Calculated properties

Compound & Space group & Case & Method & Remark & Result \\
\hline
gaseous CHF=CH & - & name: 2-fluorovinyl radical & binary-encounter-Bethe (BEB) theory on Hartree-Fock orbitals with an ωB97M-V threshold & not checked against measurements & total electron-impact ionization cross section at 100 eV 4.95 Å²; total electron-impact ionization cross section at 200 eV 4.21 Å²; total electron-impact ionization cross section at 500 eV 2.62 Å²; total electron-impact ionization cross section at 1000 eV 1.63 Å² \\
amorphous InGaZnO4 of low density (4.75 g/cm³) & - & O atom (bonded to 1 In and 2 Zn at 1.89 to 2.03 Å), defect-free, quenched sample 7 & LAK on r2SCAN geometries & such values missed their lab check; a learned potential made the glass & ¹⁷O NMR quadrupolar coupling parameter C_Q 5.13 MHz \\
Cu & Fm-3m & self-supporting film (orientation (110), thickness 3.03 nm), 24 monolayers & PBEsol on rescaled r2SCAN geometries & - & N(EF) 0.294 states/(eV atom) \\
non-crystalline Si₃N₄ with 4.3 surface NH₂ and 4.3 surface NH per square nanometer & - & reaction N-H* + Hf(NMe2)4 → N-Hf(NMe2)3* + HNMe2 (Hf(NMe2)4 = tetrakis(dimethylamido)hafnium), 1.16 nm² periodic slab model & optB88-vdW//r2SCAN+rVV10 & r2SCAN+rVV10 missed its lab check on barriers; crowded by its periodic images; its edge-sharing tetrahedra may be unusually reactive; one patch of a glass that a learned potential made; the slab has a lower form & ETS − E(separated reactants) -0.94 eV \\
freestanding (101)-oriented ZrO₂ thin film 8 cation layers thick, cut from the ferroelectric orthorhombic Pca2_1 phase & - & c as the polar axis, biaxial strain of +3%, OH⁻/H⁺ adsorbed on the positive/negative polar surfaces, 1 each per 39 Å² & r2SCAN+rVV10 & the same calculation in HSE06 missed its lab check; sensitive to the arrangement of H; the k-mesh can miss a band edge & IP (bulk VBM, P⁺ surface) 7.44 eV; bulk-based ionization potential (IP) of the negative polar face 5.88 eV \\
aluminum-doped HfO₂, antipolar orthorhombic phase (Pbca), 6.25% of cation sites doped, 1.56% of oxygen sites vacant as compensation & - & on a (001) polar-phase template at 0% epitaxial strain, in its own energetically favored orientation, one Hf₃₀Al₂O₆₃ quasirandom configuration & r2SCAN+rVV10 & - & Al effective coordination number 5.7; mean interatomic distance from Al to its bonded neighbors 1.962 Å; Hf effective coordination number 6.7; mean interatomic distance from Hf to its bonded neighbors 2.126 Å; O effective coordination number 3.4; mean interatomic distance from O to its bonded neighbors 2.113 Å \\
asymmetric 48.9° grain boundary (1 -4 0)/(-10 -2 7) (Σ51) in bcc W & - & - & DFT-r2SCAN & - & circumradius of the largest empty Delaunay sphere through the nuclei 2.22 Å \\
pristine Ru(0001) & - & reaction AlMe2(OiPr) → AlMe(OiPr)* + Me* (AlMe2(OiPr) = isopropoxodimethylaluminium) at a full inhibitor layer of acetylacetone (enol) (bound by Hacac → C5H7O2* + ½ H2; 2.5 per nm²), 1.57 nm² surface unit cell, gas-phase pressure of 10 Pa & transition-state theory on r2SCAN+rVV10 & not checked against measurements; the inhibitors move aside, over an unknown barrier; with estimated vibrations & log10 of the prefactor of the reaction from the adsorbed state in s⁻¹ at 250 °C 13.1; lg(k/s⁻¹) for the reaction starting from the adsorbed state, 250 °C 1.6 \\
gas-phase ion-pair formation e⁻ + Ir(C5Me5)(CO) → Ir(C5Me5)⁻ + CO⁺ + e⁻ & - & - & r2SCAN-D4//ωB97X-D3(BJ) & not checked against measurements; a ground state's spin is unsure & thermodynamic threshold (T = 0 K) 16.17 eV \\
gas-phase ion-pair formation e⁻ + SiMe3(NH2) → SiMe2(NH2)⁺ + CH3⁻ + e⁻ & - & - & B2GP-PLYP-D3(BJ)//ωB97X-D3(BJ) & not checked against measurements & thermodynamic threshold (T = 0 K) 9.48 eV \\
ring scission of cyclo[CCCHCHCH]* giving the open chain CHCHCHCC* on Al-terminated Al₃Ta(110) & - & - & rev-vdW-DF2 & not checked against measurements & energy change of the surface reaction, each species adsorbed on its own 0.20 eV \\
(111)-oriented Si slab with one Si-H bond per top atom, to which 0.9 HF per nm² is then added & - & recoil ejection of F from the surface, PKA: outermost F with 1 F–Si bond to the surface, direction: outward normal, cell: 1.15 nm², temperature: 0 K & HSE06 on r2SCAN geometries & the same calculation in r2SCAN missed its lab check on differences between elements' cohesive energies & neutral F removal energy at frozen geometry 5.71 eV \\